Computed values

Mg6Co16Si7 (No. 225)
functional: r2SCAN meta-GGA
formation energy from the elements: -0.25 eV per atom

C8H16Cl5NbO2 (P-1)
functional: r2SCAN+rVV10
energy above the convex hull: 90 meV/atom
E_coh: 4.23 eV per atom
D_calc: 1.84 g/cm^3

Sr4Au2Bi5 (No. 10)
functional: r2SCAN+rVV10
CIELAB lightness L*: 83
CIELAB red-green coordinate a*: -4
yellowness (b*): 15
CIELAB chroma C*: 16

MgPd2Si (No. 62)
functional: r2SCAN meta-GGA
Pd 4d partial density of states at the Fermi level per eV per Pd atom: 0.21
Si 3p partial density of states at the Fermi level per eV per Si atom: 0.54